Simulation summary

At the HSE06 level, the (11-20) surface of BaAuGa2 [R-3m] (8.8 Å film) (remark: doubtful: it includes the strain energy of another functional's geometry) shows a surface energy per unit area of 0.6 J/m2.